DFT results

a study of an altermagnet's splitting in HSE06 (with r²SCAN+U's k-mesh correction) gives AgBa4Cu2FeO8 in No. 131 (remark: from a coarse k-mesh) a HSE06 mean altermagnetic band splitting of 0.039 eV.